r²SCAN gives SnGe3S2Se2 (space group #160) (remark: doubtful: the gap is so narrow that the bands may be inverted) an effective mass of electrons of 0.12 m_e. HISS predicts that Sn3HfS5Se3 (space group #6) has an effective mass of electrons of 0.45 m_e.